Calculated properties

[GGA-PBE] Pb2ZnTe3 (P-3m1): formation enthalpy = -0.29 eV/atom
[LDA (VWN)] hcp Zn (P6_3/mmc): near-Fermi-level density of states (DOS, window half-width ≈ 0.2 eV) = 0.185 states/eV per atom, avg. Fermi velocity vF = 14.07 10⁵ m/s, orientationally averaged unscreened plasma frequency = 9.216 eV, ħω_p,ab = 8.493 eV, bare c-axis plasma frequency ωp,c = 10.52 eV, ⟨ρλ⟩ (orientational average) = 9.152 10⁻¹⁶ Ω m² [experiment: plasma energy 10 eV, plasma energy 10.01 eV]